According to r²SCAN+rVV10, K1 Li2 Mg2 Na1 S8 Si2 (space group Pca2_1, no. 29) has a modulus of elasticity in shear of 16 GPa and a Young's modulus of 41 GPa.
According to r2SCAN meta-GGA, Si1 Y1 Zn1 (space group P6_3/mmc, no. 194) has a modulus of elasticity in shear of 71 GPa and a Young's modulus of 169 GPa.
According to r2SCAN meta-GGA, TaNbN2 (space group P3m1) has a modulus of elasticity in shear of 235 GPa and a Young's modulus of 575 GPa.
At the r2SCAN meta-GGA level, Ca2ScO3 (space group Immm) shows a modulus of elasticity in shear of 96 GPa and a Young's modulus of 234 GPa.
At the r2SCAN meta-GGA level, O1 Sc2 (space group I4_1/amd, no. 141) shows a modulus of elasticity in shear of 74 GPa and a Young's modulus of 185 GPa.
According to r²SCAN+rVV10, Ag1 Te3 (space group Im-3m, no. 229) has a modulus of elasticity in shear of 24 GPa and a Young's modulus of 64 GPa.
According to r²SCAN+U, Ni(BrO3)2 (space group P21/c) has a modulus of elasticity in shear of 24 GPa and a Young's modulus of 56 GPa.
At the r2SCAN meta-GGA level, Nb2 S1 Se1 (space group P-6m2, no. 187) shows a modulus of elasticity in shear of 94 GPa and a Young's modulus of 239 GPa.
According to r2SCAN meta-GGA, Ga1 In1 Se1 Te1 (space group R3m, no. 160) has a modulus of elasticity in shear of 12 GPa and a Young's modulus of 30 GPa.
According to r²SCAN+U, nickel dichromate (NiCr2O7) (space group Cmcm, no. 63) has a modulus of elasticity in shear of 13 GPa and a Young's modulus of 30 GPa.
At the r2SCAN meta-GGA level, Mo3N4 (space group P63/m) shows a modulus of elasticity in shear of 115 GPa and a Young's modulus of 294 GPa.
At the r2SCAN meta-GGA level, Ta3V3C (space group I41/amd) shows a modulus of elasticity in shear of 93 GPa and a Young's modulus of 243 GPa.
According to r²SCAN+rVV10, Pb1 Se4 (space group P1, no. 1) has a modulus of elasticity in shear of 11 GPa and a Young's modulus of 27 GPa.
According to r2SCAN meta-GGA, Au2 Cd1 S4 Sn1 (space group P2/c, no. 13) has a modulus of elasticity in shear of 15 GPa and a Young's modulus of 42 GPa.
According to DFT (PBEsol), Ca1 Ge1 Si4 (space group P-3m1, no. 164) has a modulus of elasticity in shear of 43 GPa and a Young's modulus of 108 GPa.
At the r²SCAN+rVV10 level, As2 P1 Ru3 Ti3 (space group P-62m, no. 189) shows a modulus of elasticity in shear of 102 GPa and a Young's modulus of 265 GPa.